| compound | symmetry | system | functional | remark | formation energy E_f [eV] |
|---|---|---|---|---|---|
| Ga₅AlP₃Sb₃ | P3m1 | neutral Pᵢ, relative to the pure elements, supercell of 36 atoms | PET-OMat-S (machine-learned potential) | - | 1.77 |
| Y₂GeI₂ | R3̄m | neutral V_{I}, relative to the pure elements, supercell of 35 atoms | PBE+D3(BJ) | doubtful | 3.26 |
| Ag₂AlGaSe₄ | I4̄ | neutral Al_{Ag} (site 2 of 2), relative to the pure elements, supercell of 40 atoms | RPBE | doubtful: it includes the strain energy of another functional's geometry | 1.41 |
| NbW₂MoS₈ | Pmm2 | neutral Nb_{S} (next to 2 Mo and 1 W), relative to the pure elements, supercell of 24 atoms | DFT (LDA) | doubtful: it includes the strain energy of another functional's geometry | 3.16 |